First-principles data

[r²SCAN+rVV10] Ge(111):Cl with one Cl on every top-layer Ge atom, plus 9.6 adsorbed Cl per nm², 1.25 nm² cell (remark: a rebuilt layer, which a real surface needn't reach; from a provisional projection): mean Ge–Ge back-bond ICOHP before modification (intact bonds, lifted surface Ge bonded to 1 added Cl) = -5.28 eV, ICOHP averaged over the remaining back bonds to Ge after the modification step, for a lifted surface Ge bonded to 1 of the added Cl atoms = -5.13 eV